First-principles data

Task: estimate the r2SCAN+rVV10 result for TlCaAsCl6 (P312).
Answer: formation energy -1.55 eV/atom

Q: What does r2SCAN+U give for O13Pb4Sb3V (Cm)?
A: The formation energy is -1.73 eV/atom.